According to GGA-PBEsol, InAl4N5 (space group R-3m) (at 8 GPa) has a V/N of 8.8 A^3/atom.